Simulation summary

## reaction dmbd* → CH3C(CH)C(CH2)CH3* + H* on Ru(10-11), dmbd: 2,3-dimethylbutadiene
harmonic transition-state theory on r2SCAN+rVV10//rev-vdW-DF2 results
remark: the same calculation in rev-vdW-DF2 missed its lab check on barriers
log₁₀ of the forward rate constant k_f (s⁻¹) at 200 °C: 12.2
log₁₀ of the forward rate constant k_f (s⁻¹) at 300 °C: 12.4
log₁₀ of the forward rate constant k_f (s⁻¹) at 400 °C: 12.5
log₁₀(k_−1/s⁻¹), reverse step, per site with θ = 1 for each reacting adsorbate, T = 300 °C: 5.9
common logarithm of the reaction probability per molecule striking the surface from the gas at 300 °C: 0.0

## cyclo[CH2CH2CH2CH2CHCH]_ads → cyclo[CH2CH2CH2CHCHCH]_ads + H_ads at the molybdenum (110) surface
harmonic transition-state theory on r2SCAN+rVV10//rev-vdW-DF2 results
remark: the same calculation in rev-vdW-DF2 missed its lab check on barriers
log₁₀ of the forward rate constant k_f (s⁻¹) at 200 °C: 11.6
log₁₀ of the forward rate constant k_f (s⁻¹) at 300 °C: 11.8
log₁₀ of the forward rate constant k_f (s⁻¹) at 400 °C: 12.0
log₁₀(k_−1/s⁻¹), reverse step, per site with θ = 1 for each reacting adsorbate, T = 300 °C: 5.4
common logarithm of the reaction probability per molecule striking the surface from the gas at 300 °C: 0.0